1. monoclinic CdBeSe2 [#8]: r²SCAN r2SCAN gap without SOC 2.03 eV
2. trigonal Cs3Bi2Br6Cl3 [#164]: r²SCAN r2SCAN gap without SOC 2.94 eV